Si5Ge3Sn2 (space group R3m), at 1 GPa by DFT (PBEsol) => lowest Γ-point phonon frequency excluding acoustic modes (imaginary reported as negative) 38.27 cm-1
CdZn6S7 (space group R3m) by r2SCAN meta-GGA => lowest Γ-point phonon frequency excluding acoustic modes (imaginary reported as negative) 31.70 cm-1, average κL at 300 K 12.83 W m⁻¹ K⁻¹, lattice thermal conductivity perpendicular to the c axis at 300 K 14.50 W m⁻¹ K⁻¹, κph ∥ c at 300 K 9.496 W m⁻¹ K⁻¹, direction-averaged lattice contribution to the thermal conductivity at 300 K with every element isotopically pure 13.65 W m⁻¹ K⁻¹
Be2SrAs2 (space group P-3m1) by PET-MAD-S 1.6 (machine-learned potential) => lowest Γ-point phonon frequency excluding acoustic modes (imaginary reported as negative) 82.90 cm-1
TlInSeBr6 (space group I-4) by DFT (PBEsol) => lowest Γ-point phonon frequency excluding acoustic modes (imaginary reported as negative) 19.77 cm-1, average ε∞ 6.819, n∞ (orientational average) 2.611
B2 TiCo (space group Pm-3m), sheared by +4.5% between the [001] and [110] axes by MEAM (force field) => lowest Γ-point phonon frequency excluding acoustic modes (imaginary reported as negative) 284.9 cm-1
GeSn3S7Se (space group P3m1) by r2SCAN+rVV10 => lowest Γ-point phonon frequency excluding acoustic modes (imaginary reported as negative) 17.44 cm-1
CaMg2Al2 (space group I4/mmm) by DFT (PBEsol) => lowest Γ-point phonon frequency excluding acoustic modes (imaginary reported as negative) 129.7 cm-1
PtCuAl (space group Imm2) by DFT (PBEsol) => lowest Γ-point phonon frequency excluding acoustic modes (imaginary reported as negative) 124.2 cm-1, electron-phonon coupling constant λ 0.297, electron mean free path at 300 K 14.66 nm
MoIrGeSi (space group P4mm) by HSE06 hybrid DFT => lowest Γ-point phonon frequency excluding acoustic modes (imaginary reported as negative) 46.28 cm-1
Mg2ScSn (space group P4/mmm), pressure: 6 GPa by BEEF-vdW => lowest Γ-point phonon frequency excluding acoustic modes (imaginary reported as negative) 158.1 cm-1
RbKBaSrCl6 (space group R3) by DFT (PBEsol) => lowest Γ-point phonon frequency excluding acoustic modes (imaginary reported as negative) 56.29 cm-1, average ε∞ 2.514, n∞ (orientational average) 1.586, linear birefringence (e-ray index minus o-ray index) -0.009
Y3As2Bi (space group P-3m1) by PET-OMat-S (machine-learned potential) => lowest Γ-point phonon frequency excluding acoustic modes (imaginary reported as negative) 77.67 cm-1
CGe7 (space group Pmm2) by DFT (PBEsol) => lowest Γ-point phonon frequency excluding acoustic modes (imaginary reported as negative) 66.39 cm-1
WTi3 (space group Cmmm) by HSE06 hybrid DFT => lowest Γ-point phonon frequency excluding acoustic modes (imaginary reported as negative) -189.7 cm-1
Ag3AsO4 (space group P-43n), +2% biaxial strain in the (001) plane by DFT (PBEsol) => lowest Γ-point phonon frequency excluding acoustic modes (imaginary reported as negative) -40.60 cm-1
NaAg4Cl5 (space group I4/mmm) by r2SCAN meta-GGA => lowest Γ-point phonon frequency excluding acoustic modes (imaginary reported as negative) 23.47 cm-1, average ε∞ 4.048, n∞ (orientational average) 2.012, linear birefringence (e-ray index minus o-ray index) -0.027